First-principles data

We ran PBE on orthorhombic AuCuAl4 in Cccm (uniaxial [100] strain of +1.2%) and found that its near-Fermi-level density of states (DOS, window half-width ≈ 0.4 eV) is 0.359 states/eV per atom, its total energy per atom referenced to zero strain is 0.907 meV/atom and its axial stress under uniaxial loading (tensile positive) is 1.156 GPa.
When Ag3Cu3Sn2 in Pm (+1.6% uniaxial strain along [001], other dimensions held) is calculated with PBEsol+D3, the near-Fermi-level density of states (DOS, window half-width ≈ 0.4 eV) is 0.261 states/eV per atom.